Relaxed structures from a DFT study of a Ga dangling bond (backed by two As and one O) near the interface of Al2O3 on cation-terminated In0.5Ga0.5As(001)

They can include metastable forms and reference structures, such as a clean host or a free molecule. Learned potentials proposed many of the starting structures, and made any amorphous part.

A reaction's end (Al58As48FGa28H2In28O98, net moment 1 μB), relaxed in r2SCAN:
263
Lattice="11.849 0 0 0 11.7451 0 0.4268 0.5867 31.418" pbc="T T T"
In 6.539 5.629 0.031
In 0.461 0.118 0.067
Ga 9.104 3.138 0.111
O 7.884 10.603 0.138
Ga 2.665 3.314 0.246
In 11.442 6.608 0.28
In 6.141 0.071 0.464
Ga 2.915 9.181 0.874
Ga 8.983 9.283 0.854
As 4.392 4.746 1.518
As 7.658 1.818 1.667
As 10.267 4.717 1.669
As 7.544 7.474 1.749
As 1.688 1.671 1.83
As 1.558 7.472 1.837
As 10.557 10.787 1.891
As 4.435 10.639 2.016
In 0.061 3.224 3.124
In 5.933 3.278 3.081
Ga 9.032 0.373 3.229
Ga 3.121 6.088 3.191
Ga 8.894 6.082 3.246
In 6.012 8.968 3.286
In 0.093 9.122 3.319
Ga 3.017 0.357 3.399
As 1.708 4.638 4.63
As 7.65 10.545 4.623
As 4.475 1.806 4.718
As 10.323 1.845 4.717
As 7.534 4.637 4.695
As 4.349 7.597 4.735
As 10.308 7.58 4.673
As 1.698 10.553 4.794
In 6.051 0.251 6.126
In 0.112 6.131 6.101
Ga 8.972 9.081 6.129
In 11.902 0.316 6.165
Ga 3.054 3.222 6.157
Ga 8.936 3.235 6.182
In 5.991 6.142 6.173
Ga 3.04 9.086 6.227
As 7.603 1.733 7.636
As 1.688 1.76 7.627
As 4.398 4.676 7.641
As 10.347 4.694 7.603
As 1.658 7.601 7.633
As 7.6 7.636 7.615
As 10.318 10.55 7.611
As 4.435 10.564 7.63
Ga 3.052 0.281 9.079
Ga 8.97 0.267 9.089
In 6.006 3.208 9.101
In 11.922 3.217 9.093
Ga 3.03 6.14 9.079
Ga 8.993 6.168 9.054
In 6.003 9.087 9.108
In 11.9 9.076 9.087
As 7.643 4.701 10.52
As 4.402 7.58 10.542
As 1.66 10.553 10.523
As 4.407 1.742 10.564
As 10.338 1.729 10.559
As 1.659 4.707 10.559
As 10.333 7.595 10.582
As 7.609 10.551 10.566
Ga 2.999 9.044 11.948
In 6.048 0.31 12.033
In 11.932 0.258 12.037
Ga 3.028 3.233 11.985
Ga 8.99 3.238 11.997
In 6.058 6.157 12.005
Ga 8.949 9.059 12.022
In 11.937 6.146 12.086
As 4.384 10.503 13.341
As 4.466 4.655 13.428
As 1.648 1.809 13.459
As 7.637 1.827 13.487
As 10.353 4.644 13.55
As 1.678 7.646 13.544
As 7.6 7.616 13.544
As 10.305 10.513 13.477
Ga 3.061 12.007 14.732
Ga 8.994 0.31 14.895
Ga 3.149 6.145 14.871
In 5.959 9.16 14.915
In 5.952 3.182 15.006
Ga 8.958 6.087 14.996
In 11.826 9.039 15.026
In 11.903 3.169 15.095
As 1.613 10.706 16.218
As 4.54 1.394 16.322
As 1.983 4.522 16.299
As 7.411 10.834 16.304
As 4.465 7.603 16.419
As 10.409 1.53 16.542
As 7.62 4.569 16.509
As 10.247 7.565 16.554
Ga 2.846 9.084 17.512
Ga 8.684 9.207 17.502
Ga 3.137 2.792 17.635
H 11.136 6.495 17.58
In 6.41 6.477 17.789
Ga 8.813 2.785 17.898
In 0.506 0.422 18.112
In 1.068 5.891 18.242
O 1.517 7.935 18.17
In 6.072 0.386 18.339
O 7.349 8.202 18.402
O 1.641 2.136 18.616
O 7.858 1.525 18.937
O 4.348 3.336 18.953
F 9.695 3.86 19.025
O 2.719 10.032 19.13
O 8.695 10.209 19.162
O 3.296 6.004 19.535
O 4.309 0.714 19.62
Al 1.173 8.688 19.711
O 5.681 10.258 19.681
Al 4.569 4.847 19.791
O 6.023 5.887 19.78
Al 7.184 9.322 19.781
O 11.373 9.313 19.816
O 0.824 4.638 19.892
O 11.677 11.741 20.011
Al 1.194 2.949 20.127
Al 10.164 10.675 20.144
Al 3.975 10.786 20.148
Al 4.404 2.256 20.606
O 12.043 7.15 20.641
Al 8.045 1.502 20.764
O 11.502 2.5 20.831
O 6.299 2.218 20.905
Al 3.148 6.834 21.047
O 2.398 8.371 20.978
O 9.599 0.529 21.129
O 2.647 2.923 21.131
O 7.211 8.235 21.212
Al 0.53 5.597 21.311
O 4.783 4.053 21.379
Al 6.233 6.724 21.366
Al 10.993 8.423 21.414
O 8.583 3.115 21.531
O 9.578 9.643 21.498
Al 11.439 0.864 21.664
O 3.223 10.666 21.838
Al 10.327 3.329 21.907
Al 6.755 3.696 21.922
O 7.366 11.928 21.915
O 4.603 6.933 22.011
O 2.202 5.693 22.071
O 4.341 1.231 22.199
O 10.982 4.968 22.209
O 1.268 0.939 22.414
O 6.972 5.452 22.355
Al 3.114 4.083 22.471
O 9.898 7.436 22.48
Al 8.481 8.595 22.532
O 0.378 9.159 22.516
Al 2.205 9.294 22.49
Al 6.019 1.092 22.624
Al 9 11.485 22.813
Al 2.905 12.15 22.839
O 10.875 11.49 23.085
O 11.027 2.365 23.249
O 6.543 2.706 23.371
Al 10.298 6.057 23.488
O 1.622 3.769 23.618
O 4.197 4.748 23.725
O 2.91 8.121 23.657
O 8.538 9.987 23.721
Al 1.053 2.088 23.803
Al 3.813 6.559 23.824
O 7.61 7.698 23.852
Al 11.853 10.285 23.856
O 8.845 1.177 23.951
Al 7.302 5.994 24.049
O 1.83 10.36 24.117
O 8.981 5.194 24.245
O 6.191 0.464 24.387
O 2.821 1.328 24.374
O 11.775 6.385 24.437
Al 7.348 1.786 24.617
Al 1.199 5.123 24.742
O 5.29 6.806 24.759
Al 10.328 1.679 24.884
Al 8.178 8.945 25.13
Al 2.426 8.993 25.124
O 12.106 1.453 25.236
O 11.042 9.567 25.244
Al 5.072 4.665 25.267
O 6.833 4.795 25.259
O 2.649 5.948 25.268
O 6.359 9.544 25.418
O 9.487 7.575 25.568
Al 8.563 4.145 25.716
Al 11.421 7.786 25.718
O 10.255 3.358 25.785
Al 3.715 1.477 25.898
Al 5.407 8.155 25.916
Al 6.089 11.229 25.863
O 4.659 3.034 25.987
O 7.846 2.527 26.085
O 1.262 8.319 26.233
O 3.745 8.758 26.249
O 9.763 0.499 26.273
O 1.049 4.311 26.32
O 4.586 11.811 26.551
O 8.602 9.702 26.722
Al 10.296 10.511 26.71
Al 0.755 1.052 26.846
O 4.553 5.364 26.928
Al 2.638 5.107 27.033
O 2.409 1.496 27.134
Al 11.431 3.666 27.096
O 11.158 6.568 27.056
Al 9.394 6.652 27.067
O 6.586 7.471 27.102
O 12.111 11.178 27.072
O 6.959 12.053 27.215
O 8.749 5.037 27.266
Al 8.476 1.272 27.37
Al 2.614 8.096 27.621
Al 4.877 3.664 27.755
O 11.564 2.071 27.877
O 1.934 6.451 27.999
Al 7.64 8.831 28.057
O 3.12 3.811 28.221
Al 5.616 6.331 28.15
O 10.833 9.45 28.22
O 4.178 7.557 28.436
Al 5.427 12.106 28.365
O 4.928 2.092 28.488
O 6.292 4.61 28.491
Al 12.122 6.204 28.456
O 8.878 7.459 28.481
O 6.069 9.709 28.464
O 8.835 2.657 28.551
Al 12.219 10.419 28.631
Al 8.038 4.213 28.731
O 11.756 4.495 28.695
O 1.966 9.525 28.707
Al 3.094 1.954 28.769
O 9.244 12.038 28.819
Al 10.553 1.421 29.229
O 3.721 11.901 29.156
Al 10.005 8.473 29.472
Al 5.203 8.565 29.454
O 8.447 9.494 29.542
O 11.444 7.182 29.688
O 11.75 11.777 29.727
O 6.201 7.116 29.763
Al 3.03 10.475 29.777
Al 8.082 11.155 29.796
O 6.529 12.029 29.841
O 1.73 2.134 29.927
Al 0.644 3.537 30.027
O 8.341 4.747 30.444
O 10.899 2.678 30.58
O 4.185 9.384 30.603
H 4.135 3.258 30.696
O 1.493 4.656 31.074
O 10.472 8.815 31.192
O 2.14 10.784 31.261

A reaction's end (Al58As48FGa28H2In28O98, net moment 1 μB), relaxed in r2SCAN:
263
Lattice="11.849 0 0 0 11.7451 0 0.4268 0.5867 31.418" pbc="T T T"
In 6.542 5.631 0.023
In 0.473 0.108 0.068
Ga 9.108 3.135 0.103
O 7.899 10.601 0.133
Ga 2.678 3.311 0.241
In 11.445 6.612 0.279
In 6.152 0.067 0.459
Ga 2.926 9.172 0.866
Ga 8.995 9.281 0.856
As 4.403 4.744 1.511
As 7.668 1.816 1.661
As 10.277 4.714 1.66
As 7.555 7.472 1.745
As 1.702 1.669 1.825
As 1.568 7.469 1.833
As 10.57 10.783 1.89
As 4.445 10.634 2.007
In 0.076 3.226 3.12
In 5.948 3.279 3.078
Ga 9.046 0.374 3.227
Ga 3.133 6.087 3.188
Ga 8.909 6.082 3.243
In 6.027 8.971 3.284
In 0.109 9.122 3.321
Ga 3.033 0.357 3.395
As 1.721 4.641 4.628
As 7.666 10.548 4.621
As 4.491 1.807 4.715
As 10.339 1.847 4.712
As 7.549 4.639 4.69
As 4.364 7.598 4.729
As 10.324 7.58 4.672
As 1.715 10.557 4.791
In 6.07 0.256 6.128
In 0.132 6.137 6.108
Ga 8.99 9.086 6.13
In 11.921 0.322 6.164
Ga 3.072 3.227 6.155
Ga 8.954 3.241 6.178
In 6.01 6.148 6.171
Ga 3.06 9.091 6.224
As 7.624 1.742 7.633
As 1.705 1.767 7.624
As 4.417 4.682 7.637
As 10.363 4.697 7.602
As 1.682 7.61 7.635
As 7.618 7.642 7.613
As 4.455 10.568 7.628
As 10.337 10.558 7.609
Ga 3.073 0.289 9.076
Ga 8.993 0.281 9.09
In 6.026 3.217 9.1
In 11.944 3.225 9.097
Ga 3.06 6.15 9.083
Ga 9.013 6.175 9.055
In 6.025 9.096 9.111
In 11.923 9.088 9.087
As 7.656 4.711 10.521
As 1.684 10.568 10.524
As 4.428 1.749 10.562
As 10.363 1.741 10.566
As 1.686 4.719 10.554
As 4.434 7.586 10.553
As 10.357 7.601 10.571
As 7.63 10.568 10.56
In 6.07 0.324 12.036
In 11.962 0.273 12.048
Ga 3.057 3.248 11.982
Ga 9.013 3.258 12.002
In 6.089 6.166 12.032
Ga 3.021 9.053 11.95
Ga 8.975 9.074 12.006
In 11.967 6.16 12.082
As 4.407 10.514 13.344
As 4.484 4.662 13.447
As 1.673 1.841 13.469
As 7.656 1.843 13.489
As 10.355 4.693 13.544
As 7.656 7.629 13.538
As 1.681 7.68 13.543
As 10.342 10.511 13.464
Ga 3.078 0.274 14.728
Ga 3.148 6.17 14.847
Ga 9.008 0.299 14.869
In 6.009 9.165 14.89
In 6.022 3.227 15.035
In 11.874 3.193 15.067
Ga 9.073 6.202 15.065
In 11.758 8.982 15.066
As 1.599 10.709 16.183
As 4.567 1.419 16.3
As 1.935 4.577 16.301
As 7.505 10.764 16.301
As 4.522 7.578 16.388
As 10.383 1.578 16.521
As 7.731 4.596 16.521
As 10.454 7.431 16.725
Ga 2.917 9.101 17.387
Ga 8.808 9.091 17.476
Ga 3.131 2.804 17.598
In 6.489 6.452 17.778
In 0.442 0.479 18.017
Ga 8.87 2.813 18.084
O 1.556 8.006 18.153
In 1.341 5.971 18.333
O 7.36 8.209 18.348
In 6.102 12.082 18.27
O 1.641 2.132 18.579
O 7.848 1.432 18.945
O 4.323 3.349 18.936
O 2.813 10.037 19.091
O 8.776 10.155 19.122
O 3.27 6.01 19.525
O 4.338 0.712 19.591
Al 1.354 9.001 19.583
F 9.508 6.14 19.66
Al 7.242 9.302 19.74
O 5.733 10.25 19.674
O 0.782 4.615 19.826
Al 4.565 4.848 19.778
O 5.993 5.899 19.763
O 11.519 9.336 19.877
H 10.386 6.434 19.961
O 11.674 11.772 19.953
Al 1.183 2.926 20.089
Al 10.206 10.643 20.129
Al 4.051 10.8 20.143
Al 4.402 2.247 20.576
O 11.744 6.949 20.583
Al 8.026 1.457 20.754
O 11.476 2.511 20.811
O 6.291 2.22 20.902
O 2.257 8.321 20.95
O 9.6 0.496 21.13
O 2.628 2.912 21.105
Al 3.105 6.833 21.053
O 7.217 8.228 21.19
Al 0.472 5.507 21.306
Al 6.23 6.729 21.345
O 4.757 4.048 21.361
Al 11.028 8.377 21.406
O 9.611 9.577 21.447
O 8.59 3.097 21.48
Al 11.437 0.85 21.643
O 3.215 10.619 21.799
Al 10.311 3.286 21.946
Al 6.753 3.692 21.907
O 7.361 11.923 21.925
O 2.151 5.665 22.025
O 4.578 6.93 21.976
O 4.332 1.196 22.173
O 10.973 4.898 22.275
O 6.948 5.445 22.345
O 1.272 0.92 22.385
Al 3.099 4.067 22.449
O 9.914 7.43 22.53
Al 8.501 8.567 22.506
Al 2.178 9.262 22.478
Al 6.009 1.09 22.618
O 0.371 9.075 22.563
Al 9.006 11.48 22.81
Al 2.898 12.107 22.821
O 10.887 11.448 23.055
O 11.036 2.305 23.24
O 6.55 2.702 23.359
Al 10.29 6.042 23.512
O 1.624 3.743 23.608
O 2.905 8.097 23.631
O 4.186 4.74 23.705
O 8.556 9.97 23.689
Al 1.066 2.053 23.794
Al 3.817 6.546 23.829
O 7.608 7.69 23.837
O 8.853 1.168 23.947
Al 11.842 10.247 23.854
Al 7.279 5.989 24.044
O 1.835 10.346 24.086
O 8.958 5.175 24.242
O 6.186 0.464 24.381
O 2.822 1.293 24.356
O 11.777 6.358 24.449
Al 7.351 1.777 24.608
Al 1.198 5.099 24.736
O 5.302 6.804 24.733
Al 10.333 1.663 24.895
Al 8.189 8.932 25.106
Al 2.43 8.978 25.103
O 12.113 1.435 25.233
Al 5.063 4.627 25.25
O 6.817 4.778 25.25
O 2.648 5.934 25.253
O 11.04 9.553 25.253
O 6.368 9.539 25.397
O 9.49 7.555 25.557
Al 8.555 4.135 25.711
Al 11.424 7.767 25.712
O 10.258 3.349 25.775
Al 3.713 1.448 25.887
Al 5.418 8.15 25.898
Al 6.095 11.219 25.854
O 4.652 3.008 25.971
O 7.848 2.515 26.075
O 1.268 8.308 26.214
O 3.751 8.742 26.222
O 1.056 4.29 26.314
O 9.764 12.232 26.27
O 4.587 11.787 26.54
O 8.605 9.688 26.704
Al 10.297 10.498 26.711
Al 0.757 1.038 26.846
O 4.551 5.345 26.906
Al 2.639 5.092 27.028
O 2.413 1.479 27.125
Al 11.433 3.655 27.092
Al 9.394 6.642 27.061
O 11.159 6.56 27.057
O 6.589 7.459 27.083
O 12.113 11.165 27.07
O 6.963 12.042 27.205
O 8.746 5.028 27.259
Al 8.477 1.264 27.369
Al 2.617 8.084 27.604
Al 4.879 3.647 27.744
O 11.563 2.058 27.869
O 1.934 6.44 27.985
Al 7.64 8.824 28.042
Al 5.617 6.319 28.131
O 3.125 3.796 28.212
O 10.832 9.441 28.218
O 4.181 7.544 28.414
O 6.062 9.699 28.44
Al 5.433 12.085 28.36
O 4.934 2.074 28.473
O 8.823 2.649 28.543
O 6.289 4.599 28.477
Al 12.124 6.195 28.456
O 8.876 7.451 28.473
Al 12.222 10.405 28.629
Al 8.035 4.205 28.726
O 11.763 4.483 28.688
O 1.971 9.511 28.694
Al 3.1 1.938 28.762
O 9.253 12.031 28.814
O 3.726 11.886 29.147
Al 10.569 1.403 29.231
Al 5.204 8.553 29.436
Al 10.002 8.464 29.468
O 8.442 9.488 29.529
O 6.203 7.105 29.745
O 11.444 7.174 29.685
O 11.76 11.764 29.725
Al 3.034 10.46 29.768
Al 8.092 11.149 29.794
O 6.535 12.013 29.834
O 1.734 2.119 29.915
Al 0.652 3.526 30.023
O 8.343 4.743 30.435
O 10.905 2.669 30.571
O 4.189 9.369 30.59
H 4.142 3.25 30.685
O 1.506 4.646 31.062
O 10.475 8.815 31.182
O 2.147 10.771 31.252

A reaction's end (Al58As48FGa28H2In28O98, net moment 1 μB), relaxed in r2SCAN:
263
Lattice="11.849 0 0 0 11.7451 0 0.4268 0.5867 31.418" pbc="T T T"
In 6.54 5.64 0.023
In 0.476 0.117 0.072
Ga 9.107 3.141 0.102
O 7.899 10.608 0.132
Ga 2.68 3.314 0.245
In 11.439 6.619 0.277
In 6.15 0.071 0.459
Ga 2.928 9.179 0.867
Ga 8.992 9.287 0.857
As 4.404 4.746 1.516
As 7.669 1.818 1.663
As 10.277 4.717 1.662
As 7.556 7.476 1.75
As 1.704 1.673 1.831
As 1.567 7.473 1.831
As 10.57 10.784 1.894
As 4.447 10.637 2.012
In 0.074 3.227 3.124
In 5.947 3.278 3.082
Ga 9.045 0.373 3.23
Ga 3.129 6.088 3.191
Ga 8.909 6.081 3.246
In 6.026 8.97 3.29
In 0.109 9.12 3.325
Ga 3.033 0.356 3.4
As 1.719 4.64 4.636
As 7.666 10.545 4.628
As 4.491 1.804 4.722
As 10.339 1.844 4.716
As 7.549 4.636 4.695
As 4.363 7.595 4.733
As 10.325 7.575 4.679
As 1.716 10.553 4.797
In 6.067 0.25 6.137
In 0.126 6.131 6.121
Ga 8.989 9.079 6.136
In 11.919 0.316 6.168
Ga 3.07 3.224 6.162
Ga 8.952 3.233 6.184
In 6.006 6.142 6.176
Ga 3.059 9.085 6.23
As 7.625 1.733 7.643
As 1.704 1.76 7.631
As 4.416 4.676 7.646
As 10.357 4.685 7.615
As 1.684 7.602 7.645
As 7.615 7.633 7.62
As 10.339 10.549 7.615
As 4.454 10.558 7.639
Ga 3.07 0.281 9.086
Ga 8.993 0.265 9.098
In 6.025 3.207 9.107
In 11.943 3.214 9.107
Ga 3.059 6.141 9.097
Ga 8.999 6.16 9.067
In 6.023 9.082 9.122
In 11.924 9.079 9.095
As 7.639 4.702 10.547
As 1.682 10.559 10.538
As 4.428 1.74 10.569
As 10.362 1.722 10.576
As 1.683 4.708 10.565
As 4.434 7.576 10.572
As 10.358 7.582 10.571
As 7.634 10.548 10.572
In 6.07 0.308 12.038
Ga 3.055 3.235 11.993
Ga 9.008 3.237 12.005
Ga 3.022 9.049 11.965
Ga 8.979 9.042 12.011
In 11.957 0.257 12.069
In 6.061 6.143 12.075
In 11.959 6.147 12.092
As 4.417 10.503 13.358
As 1.679 1.824 13.474
As 7.653 1.824 13.495
As 10.377 4.643 13.548
As 4.433 4.655 13.494
As 10.339 10.473 13.477
As 7.667 7.601 13.561
As 1.689 7.654 13.551
Ga 3.098 0.28 14.736
Ga 9.017 0.283 14.867
Ga 3.08 6.134 14.935
In 5.995 9.124 14.904
In 6.01 3.216 15.026
Ga 9.035 6.09 15.045
In 11.951 3.212 15.101
In 11.827 9 15.065
As 1.649 10.696 16.198
As 4.516 1.482 16.325
As 7.477 10.768 16.286
As 4.528 7.544 16.408
As 10.428 1.538 16.486
As 7.712 4.563 16.536
As 1.775 4.724 16.479
As 10.393 7.453 16.675
Ga 2.92 9.045 17.413
Ga 8.773 9.128 17.493
Ga 3.074 2.92 17.601
In 6.488 6.432 17.812
In 0.48 0.456 18.023
Ga 8.898 2.751 18.023
O 1.529 8.011 18.146
In 6.073 0.361 18.265
In 0.488 6.198 18.299
O 7.39 8.184 18.384
O 1.638 2.13 18.574
O 7.832 1.443 18.931
O 4.324 3.349 18.941
O 2.812 10.034 19.089
O 8.759 10.183 19.117
O 3.31 6.035 19.516
O 4.337 0.705 19.605
Al 1.356 8.985 19.587
O 5.728 10.248 19.669
O 0.722 4.634 19.759
Al 4.541 4.873 19.758
O 6.014 5.875 19.788
Al 7.236 9.313 19.752
O 11.504 9.349 19.822
F 8.923 5.21 19.892
O 11.686 11.769 19.953
Al 1.176 2.97 20.052
Al 10.205 10.658 20.118
Al 4.046 10.788 20.145
H 8.781 4.409 20.43
O 11.844 6.994 20.475
Al 4.374 2.255 20.552
Al 8.036 1.512 20.74
O 11.512 2.502 20.819
O 6.296 2.273 20.897
Al 3.101 6.836 21.005
O 2.29 8.351 20.954
O 9.604 0.509 21.116
O 2.612 2.942 21.086
Al 0.483 5.534 21.24
O 7.213 8.237 21.195
Al 6.208 6.75 21.347
Al 11.028 8.359 21.333
O 8.686 3.159 21.376
O 4.732 4.065 21.364
O 9.613 9.565 21.413
Al 11.463 0.842 21.623
O 3.231 10.635 21.812
Al 6.515 3.758 21.937
O 7.369 11.967 21.909
Al 10.383 3.293 21.955
O 2.139 5.675 22.006
O 4.561 6.951 21.986
O 4.333 1.235 22.168
O 11.015 4.923 22.254
O 1.282 0.925 22.392
Al 3.065 4.091 22.445
O 6.91 5.462 22.36
O 9.926 7.411 22.473
Al 8.52 8.571 22.49
O 0.36 9.076 22.518
Al 2.179 9.269 22.477
Al 6.011 1.106 22.61
Al 9.009 11.511 22.798
Al 2.91 12.125 22.817
O 10.888 11.459 23.036
O 11.057 2.327 23.264
O 6.548 2.721 23.353
Al 10.309 6.047 23.49
O 1.631 3.748 23.619
O 2.898 8.109 23.639
O 4.192 4.754 23.688
O 8.566 9.986 23.665
Al 1.075 2.057 23.801
Al 3.827 6.569 23.797
O 7.627 7.701 23.827
Al 11.828 10.236 23.822
O 8.863 1.201 23.932
Al 7.297 6.003 24.042
O 1.811 10.34 24.079
O 8.973 5.186 24.229
O 6.199 0.478 24.37
O 2.831 1.296 24.359
O 11.778 6.373 24.45
Al 7.358 1.798 24.599
Al 1.203 5.114 24.734
O 5.298 6.814 24.736
Al 10.341 1.683 24.901
Al 2.42 8.988 25.105
Al 8.195 8.952 25.093
O 12.12 1.447 25.242
O 6.821 4.798 25.246
O 2.66 5.937 25.25
O 11.039 9.56 25.239
Al 5.056 4.677 25.25
O 6.37 9.552 25.386
O 9.49 7.569 25.555
Al 8.56 4.152 25.708
Al 11.423 7.776 25.712
O 10.261 3.364 25.782
Al 6.101 11.235 25.847
Al 3.72 1.473 25.888
Al 5.414 8.166 25.895
O 4.649 3.041 25.965
O 7.851 2.532 26.068
O 1.264 8.318 26.222
O 3.747 8.76 26.224
O 9.764 0.501 26.262
O 1.056 4.308 26.315
O 4.595 11.809 26.533
O 8.606 9.707 26.693
Al 10.302 10.511 26.701
Al 0.765 1.048 26.85
O 4.552 5.369 26.915
Al 2.641 5.106 27.027
O 2.419 1.493 27.127
Al 11.439 3.667 27.096
O 11.156 6.569 27.057
Al 9.392 6.656 27.059
O 6.585 7.479 27.084
O 12.113 11.176 27.07
O 6.969 12.055 27.2
O 8.742 5.045 27.255
Al 8.48 1.281 27.366
Al 2.618 8.098 27.607
Al 4.882 3.666 27.74
O 11.568 2.068 27.872
O 1.936 6.454 27.987
Al 7.641 8.844 28.034
Al 5.617 6.339 28.136
O 3.128 3.811 28.214
O 10.832 9.45 28.212
O 4.181 7.565 28.419
O 6.063 9.72 28.436
Al 5.438 12.099 28.355
O 4.938 2.089 28.464
O 8.817 2.666 28.538
O 6.288 4.619 28.48
Al 12.125 6.207 28.455
O 8.873 7.467 28.469
Al 12.223 10.412 28.627
Al 8.033 4.221 28.724
O 11.767 4.495 28.692
O 1.973 9.526 28.697
Al 3.106 1.954 28.763
O 9.258 12.048 28.812
O 3.732 11.901 29.146
Al 10.579 1.408 29.233
Al 5.208 8.573 29.436
Al 10 8.476 29.463
O 8.444 9.505 29.52
O 6.205 7.124 29.749
O 11.443 7.185 29.683
O 11.764 11.77 29.727
Al 3.038 10.477 29.769
Al 8.096 11.165 29.792
O 6.539 12.03 29.832
O 1.736 2.129 29.916
Al 0.655 3.536 30.026
O 8.343 4.754 30.437
O 10.907 2.677 30.572
O 4.195 9.387 30.592
H 4.142 3.249 30.689
O 1.508 4.651 31.069
O 10.47 8.823 31.18
O 2.151 10.784 31.255
